According to PBEsol + Boltzmann transport with a constant mean free path, PbTaS2 (P63/mmc) (r2SCAN structure) (remark: the same calculation in r2SCAN missed its lab check; may not be converged; so anisotropic that a polycrystal's value can lie far from the mean) has a single-band carrier concentration at 295 K from the absolute value of the mean RH of 0.715 ×10²² cm⁻³ and a μH/λ at 295 K (mean free path λ in nm) of 4.17 cm² V⁻¹ s⁻¹.

At the r2SCAN + Boltzmann transport with a constant mean free path level, antiperovskite Sc3TlC (at the r2SCAN equilibrium geometry) (remark: this method missed its lab check; its Fermi surface is small, so slight doping could change this greatly) shows a single-band carrier concentration at 295 K from the absolute value of the mean RH of 0.0361 ×10²² cm⁻³ and a μH/λ at 295 K (mean free path λ in nm) of 4.47 cm² V⁻¹ s⁻¹.

According to r2SCAN + Boltzmann transport with a constant mean free path, β-dimolybdenum nitride (at the r2SCAN equilibrium geometry) (remark: this method missed its lab check; the lattice has imaginary phonons at 295 K in one or more functionals) has a single-band carrier concentration at 295 K from the absolute value of the mean RH of 4.18 ×10²² cm⁻³ and a μH/λ at 295 K (mean free path λ in nm) of 1.83 cm² V⁻¹ s⁻¹.

At the HSE06 + Boltzmann transport with a constant mean free path level, zirconium digermanide (ZrGe2) (Cmcm) (r²SCAN meta-GGA geometry, axes labelled b, a, c from longest to shortest) (remark: the same calculation in r2SCAN missed its lab check; so anisotropic that a polycrystal's value can lie far from the mean) shows a single-band carrier concentration at 295 K from the absolute value of the mean RH of 0.266 ×10²² cm⁻³ and a μH/λ at 295 K (mean free path λ in nm) of 9.26 cm² V⁻¹ s⁻¹.

According to r2SCAN with spin–orbit coupling + Boltzmann transport with a constant mean free path, SrPdIn (Pnma) (r²SCAN geometry, b < a < c setting) (remark: the same calculation in r2SCAN missed its lab check; so anisotropic that a polycrystal's value can lie far from the mean) has a single-band carrier concentration at 295 K from the absolute value of the mean RH of 9.91 ×10²² cm⁻³ and a μH/λ at 295 K (mean free path λ in nm) of 0.322 cm² V⁻¹ s⁻¹.

According to r2SCAN + Boltzmann transport with a constant mean free path, LuB2C (Pbam) (r²SCAN meta-GGA geometry, axes labelled b, a, c from longest to shortest) (remark: this method missed its lab check; the bands' parts of the mean Hall coefficient nearly cancel, so unequal scattering could change even its sign; so anisotropic that a polycrystal's value can lie far from the mean) has a single-band carrier concentration at 295 K from the absolute value of the mean RH of 54.8 ×10²² cm⁻³ and a μH/λ at 295 K (mean free path λ in nm) of 0.0625 cm² V⁻¹ s⁻¹.

According to LAK + Boltzmann transport with a constant mean free path, Li13Sn5 (P-3m1) (at the r2SCAN equilibrium geometry) (remark: the same calculation in r2SCAN missed its lab check; so anisotropic that a polycrystal's value can lie far from the mean) has a single-band carrier concentration at 295 K from the absolute value of the mean RH of 1.53 ×10²² cm⁻³ and a μH/λ at 295 K (mean free path λ in nm) of 1.60 cm² V⁻¹ s⁻¹.

At the LAK + Boltzmann transport with a constant mean free path level, KCu4S3 (P4/mmm) (at the r2SCAN equilibrium geometry) (remark: the same calculation in r2SCAN missed its lab check; so anisotropic that a polycrystal's value can lie far from the mean) shows a single-band carrier concentration at 295 K from the absolute value of the mean RH of 0.632 ×10²² cm⁻³ and a μH/λ at 295 K (mean free path λ in nm) of 3.34 cm² V⁻¹ s⁻¹.